Ga3 Li3 Rh2 (R3m, rhombohedral)
functional: r²SCAN
worst-axis ρ_0λ: 28.6 ×10⁻¹⁶ Ω m²

Ag1 Ba2 Ir1 O6 (Fm-3m, cubic)
functional: r²SCAN
average atomic basin volume of silver from Bader analysis: 13.6 Å³
average atomic basin volume of barium from Bader analysis: 22.5 Å³
average atomic basin volume of iridium from Bader analysis: 10.3 Å³
average atomic basin volume of oxygen from Bader analysis: 12.5 Å³

Mo2 Nb1 W1 (P4/mmm, tetragonal)
functional: r²SCAN
reflectance (λ = 450 nm): 58 %
reflectance (λ = 550 nm): 54 %
reflectance (λ = 633 nm): 58 %
reflectance (λ = 650 nm): 60 %

F6 Mg1 Pd1 Zn1 (P-31c, trigonal)
functional: r²SCAN
shortest Mg–F bond length: 1.98 Å
shortest Zn–F bond length: 2.02 Å
shortest Pd–F bond length: 2.20 Å